- KFe2AsS2 (Cmcm): r2SCAN volume per atom 23.6 A^3/atom
- K6(CO3)2(O2) (P1): r2SCAN volume per atom 16.7 A^3/atom
- Be2AlF7 (R-3m): r2SCAN volume per atom 13.7 A^3/atom
- Ta2RhIrSn2 (Pmmn): r²SCAN+rVV10 volume per atom 17.1 A^3/atom